First-principles data

Q: What does r2SCAN give for NaBS₄O₁₄ (space group P2₁/c, #14)?
A: The modulus of the boron nuclear quadrupole coupling e²Qq/h is 0.327 MHz and the maximum boron nuclear quadrupole resonance (NQR) frequency is 0.177 MHz.

Q: What does r2SCAN give for Ca₂AgAu₂ (space group P4/mbm, #127)?
A: The ε″ (interband, 0.5 eV) is 24, the ε″ (interband, 0.75 eV) is 28, the ε″ (interband, 1 eV) is 35, the ε″ (interband, 1.25 eV) is 37, the ε″ (interband, 1.5 eV) is 25 and the ε″ (interband, 2 eV) is 11.